PBEsol+D3(BJ) gives Mg<sub>3</sub>Zn<sub>2</sub>CdS<sub>3</sub>Se<sub>3</sub> in P31m, #157 (remark: doubtful: it includes the strain energy of another functional's geometry) an E<sub>mix</sub> (ref. MgCdSSe and MgZnSSe, both P3m1) of -5.369 meV atom⁻¹.